Calculated properties

ordered Sn0.25Si0.75C (space group P-43m, cubic) by DFT (PBEsol) -> calculated minimum vertical band gap 1.768 eV
ordered In0.5Sc0.25Al0.25N (space group P3m1, trigonal), fixed In2GaAlN4 cell by DFT-LDA -> calculated minimum vertical band gap 1.041 eV
ordered W0.25Mo0.75S0.25Se1.75 (space group P3m1, trigonal) by HSE03 -> calculated minimum vertical band gap 1.182 eV
Ga2SeS (space group P63mc) by revPBE+D3 -> calculated minimum vertical band gap 1.014 eV
ordered Ge0.5Si0.5O2 (space group Cmmm, orthorhombic), -2% biaxial strain parallel to (100) by HSE06@PBE -> calculated minimum vertical band gap 5.640 eV
Ba2SrZr3O9 (space group Cmmm, orthorhombic) by RPBE -> calculated minimum vertical band gap 3.545 eV
Cu2InAlO4 (space group C2/m), +1% biaxial strain in the (001) plane by DFT (PBEsol) -> calculated minimum vertical band gap 1.073 eV
ordered MoS1.5Se0.25Te0.25 (space group Pm, monoclinic), at a pressure of 4 GPa by HSE06@PBE -> calculated minimum vertical band gap 1.543 eV